## Mo₃Al in Pm-3n, #223, carbon trapped by the molybdenum vacancy
r2SCAN results
remark: not checked against measurements
log₁₀ cv for 50% C trapping at 100 °C (cv in vacancies per host atom): -24.8
log₁₀ cv for 50% C trapping at 400 °C (cv in vacancies per host atom): -14.1
log₁₀ cv for 50% C trapping at 800 °C (cv in vacancies per host atom): -9.1

## MoP in P-6m2, #187, carbon trapped by the molybdenum vacancy
r2SCAN results
remark: not checked against measurements
log₁₀ cv for 50% C trapping at 100 °C (cv in vacancies per host atom): -23.7
log₁₀ cv for 50% C trapping at 400 °C (cv in vacancies per host atom): -13.1
log₁₀ cv for 50% C trapping at 800 °C (cv in vacancies per host atom): -8.2

## Ti₂AlN in P6₃/mmc, #194, carbon trapped by the nitrogen vacancy
PBEsol on rescaled r2SCAN geometries results
remark: not checked against measurements; the lowest interstitial has a host atom off its site, which may take a high barrier to reach; in the undisturbed crystal it would dissolve less, bind to vacancies more strongly and perhaps move faster
log₁₀ cv for 50% C trapping at 100 °C (cv in vacancies per host atom): -50.3
log₁₀ cv for 50% C trapping at 400 °C (cv in vacancies per host atom): -27.8
log₁₀ cv for 50% C trapping at 800 °C (cv in vacancies per host atom): -17.4